Computed values

crystal, symmetry, functional, result
monoclinic CsLiBeBr4, No. 11, r2SCAN+rVV10, mean atoms-in-molecules (AIM) charge on Cs 0.86 e; mean atoms-in-molecules (AIM) charge on Li 0.91 e; mean atoms-in-molecules (AIM) charge on Be 1.69 e; mean atoms-in-molecules (AIM) charge on Br -0.86 e
hexagonal VCrRh6, No. 187, r2SCAN, mean atoms-in-molecules (AIM) charge on V 1.28 e; mean atoms-in-molecules (AIM) charge on Cr 1.01 e; mean atoms-in-molecules (AIM) charge on Rh -0.38 e
trigonal VFeAlC, No. 164, r2SCAN, mean atoms-in-molecules (AIM) charge on V 1.02 e; mean atoms-in-molecules (AIM) charge on Fe 0.13 e; mean atoms-in-molecules (AIM) charge on Al 0.30 e; mean atoms-in-molecules (AIM) charge on C -1.45 e
trigonal Cs2Ce2SeS3, No. 156, r2SCAN+rVV10, mean atoms-in-molecules (AIM) charge on Cs 0.78 e; mean atoms-in-molecules (AIM) charge on Ce 1.87 e; mean atoms-in-molecules (AIM) charge on Se -1.28 e; mean atoms-in-molecules (AIM) charge on S -1.34 e
BaNb3O7N, Cm, r2SCAN, mean atoms-in-molecules (AIM) charge on Ba 1.64 e; mean atoms-in-molecules (AIM) charge on Nb 2.76 e; mean atoms-in-molecules (AIM) charge on O -1.21 e; mean atoms-in-molecules (AIM) charge on N -1.45 e
MoSi2-type Zr2Pd, I4/mmm, r2SCAN, mean atoms-in-molecules (AIM) charge on Pd -1.55 e
hexagonal Zr6FeGa2, No. 189, r2SCAN, mean atoms-in-molecules (AIM) charge on Zr 0.89 e; mean atoms-in-molecules (AIM) charge on Fe -2.02 e; mean atoms-in-molecules (AIM) charge on Ga -1.68 e
orthorhombic BaCeCuTeSe2, No. 63, r2SCAN+rVV10, mean atoms-in-molecules (AIM) charge on Ba 1.44 e; mean atoms-in-molecules (AIM) charge on Ce 1.75 e; mean atoms-in-molecules (AIM) charge on Cu 0.22 e; mean atoms-in-molecules (AIM) charge on Te -1.04 e; mean atoms-in-molecules (AIM) charge on Se -1.19 e
hexagonal Zr2CP, No. 194, r2SCAN, mean atoms-in-molecules (AIM) charge on Zr 1.86 e; mean atoms-in-molecules (AIM) charge on C -2.13 e; mean atoms-in-molecules (AIM) charge on P -1.58 e
monoclinic Al2SeSBr2, No. 8, r2SCAN+rVV10, mean atoms-in-molecules (AIM) charge on Al 2.31 e; mean atoms-in-molecules (AIM) charge on Se -1.48 e; mean atoms-in-molecules (AIM) charge on S -1.57 e; mean atoms-in-molecules (AIM) charge on Br -0.79 e
monoclinic Mg2Pd4Pt3, No. 12, r2SCAN, mean atoms-in-molecules (AIM) charge on Mg 1.63 e; mean atoms-in-molecules (AIM) charge on Pd -0.35 e; mean atoms-in-molecules (AIM) charge on Pt -0.63 e
La2Mn2Si2N, C2/m, r2SCAN, mean atoms-in-molecules (AIM) charge on La 1.52 e; mean atoms-in-molecules (AIM) charge on Mn 0.56 e; mean atoms-in-molecules (AIM) charge on Si -1.24 e; mean atoms-in-molecules (AIM) charge on N -1.68 e
monoclinic Rb6Au2I3Cl, No. 12, r2SCAN+rVV10, mean atoms-in-molecules (AIM) charge on Rb 0.82 e; mean atoms-in-molecules (AIM) charge on Au -0.80 e; mean atoms-in-molecules (AIM) charge on I -0.81 e; mean atoms-in-molecules (AIM) charge on Cl -0.86 e
ZrFeSi2, Cmce, r2SCAN, mean atoms-in-molecules (AIM) charge on Zr 1.47 e; mean atoms-in-molecules (AIM) charge on Fe -0.25 e; mean atoms-in-molecules (AIM) charge on Si -0.61 e
Ca3MgSn, Cmcm, r2SCAN, mean atoms-in-molecules (AIM) charge on Ca 1.20 e; mean atoms-in-molecules (AIM) charge on Mg -0.89 e; mean atoms-in-molecules (AIM) charge on Sn -2.70 e
monoclinic MoSCl3, No. 15, r2SCAN+U+rVV10, mean atoms-in-molecules (AIM) charge on Mo 1.75 e; mean atoms-in-molecules (AIM) charge on S -0.14 e; mean atoms-in-molecules (AIM) charge on Cl -0.54 e